Computed values

binary-encounter-Bethe (BEB) theory on Hartree-Fock orbitals with an ωB97M-V threshold predicts that gaseous SnH2(thf) (name: dihydrido(tetrahydrofuran)tin) (remark: not checked against measurements) has an electron-impact ionisation rate coefficient for Maxwellian electrons at kT = 2 eV of 1.1e-15 m³/s, an electron-impact ionisation rate coefficient for Maxwellian electrons at kT = 3 eV of 6.2e-15 m³/s, an electron-impact ionisation rate coefficient for Maxwellian electrons at kT = 5 eV of 3e-14 m³/s and an electron-impact ionisation rate coefficient for Maxwellian electrons at kT = 10 eV of 1.3e-13 m³/s.